Simulation summary

OFR2 run on HfTiC2 [P4/nmm], neutral Hf vacancy, 32-atom cell, from the pure elements (remark: doubtful: it includes the strain energy of another functional's geometry) finished: formation energy = 9.1 eV
TASK run on Ca2Ir4InGe3 [C222], Pt substituting for Ir (site 1 of 3), 1 in 12 finished: density of states within about 0.4 eV of the Fermi level = 0.378 states/eV per atom
rev-vdW-DF2 run on intermetallic Ta5Nb4Pd(101) slab [P4/mmm], d_slab = 12.8 Å (remark: doubtful: it includes the strain energy of another functional's geometry) finished: surface energy = 2.8 J/m2
r2SCAN meta-GGA run on ordered Hf1.5Zr0.5BiAs(11-20) slab [P3m1], d_slab = 7.8 Å finished: surface energy = 1.3 J/m2
DFT (PBEsol) run on intermetallic VMoPt4 [Pmmm] finished: volume = 15 Å³/atom
PET-OMat-S (machine-learned potential) run on Ba8Pt3Pd2 [C2/m], neutral Pd vacancy, 26-atom cell, from the pure elements finished: formation energy = 0.6 eV
DFT-LDA run on intermetallic TiPt2Al [P4/mmm], neutral missing Al atom, 32 atoms/cell finished: density of states within about 0.4 eV of the Fermi level = 0.660 states/eV per atom
HSE06 hybrid DFT run on Mg3Sc6O [R-3m] finished: density of states within about 0.4 eV of the Fermi level = 0.919 states/eV per atom
DFT-LDA run on NbV5W4 [P4/mmm], (110) surface, 8.6 Å film finished: work function = 4.9 eV
r2SCAN+D3(BJ) run on CuAsO2 [P-1], sheet, 3L finished: ionization potential = 4.5 eV
MACE-MPA-0 (machine-learned potential) run on intermetallic RhCo3 [P4/mmm] finished: formation energy = 0.1 eV/atom
HSE06 hybrid DFT run on InGa5AsSb5 [P3m1] finished: theoretical gap between filled and empty levels = 0.000 eV
DFT (PBEsol) run on Rb4TeSSe4 [Cm] finished: formation energy = -0.8 eV/atom
HSE06 hybrid DFT run on lead cadmium zinc selenide PbCd2ZnSe4 [Cm], (010) slab, d_slab = 10.6 Å finished: ionization potential = 5.5 eV
r2SCAN meta-GGA run on Fe6PdNi5 [Cmmm] finished: lattice constant a = 3.574 Å, lattice constant b = 10.82 Å, lattice constant c = 7.192 Å
MACE-MPA-0 (machine-learned potential) run on barium magnesium oxide BaMg2O3 [Immm], (100) slab, d_slab = 3.5 Å finished: surface energy = 0.9 J/m2
r2SCAN+rVV10 run on lanthanum nickel indium sulfide La3NiInS7 [P63] (remark: not the ground state) finished: largest spin moment on one atom = 1.421 μB
r2SCAN+rVV10 run on yttrium palladium rhodium germanide Y2Pd3RhGe4 [C222], Ni dopant on a Pd site (4-fold site), 1/9 substitution finished: density of states within about 0.4 eV of the Fermi level = 0.503 states/eV per atom
PBEsol+DMFT run on intermetallic NbIr3Al2 [P4/mmm] finished: largest lasting moment of a d shell in the paramagnet = 0.104 μB, largest instantaneous moment of a d shell = 1.710 μB, mass enhancement of the quasiparticles = 1.053
HSE06 hybrid DFT run on intermetallic Y2PtPd3In2 [P3m1], Pb dopant on an In site (next to 6 Pd), 1/8 substitution finished: density of states within about 0.4 eV of the Fermi level = 0.452 states/eV per atom
optB88-vdW run on cubic hafnium(IV) nitride [I-43d], Li dopant on a Hf site, 1/12 substitution (remark: doubtful) finished: net spin moment of the cell = 0.240 μB, largest spin moment on one atom = 0.034 μB
r2SCAN meta-GGA run on NiAs-type PtSn [P63/mmc], As substituting for Sn, 1 in 24 finished: substitution energy = 0.9 eV
DFT (PBEsol) run on intermetallic LaYInGa [P4mm] finished: elastic Debye temperature = 233.6 K
AFQMC run on Ca2HFBr2 [P-4m2] finished: cohesive energy = 4.039 eV/atom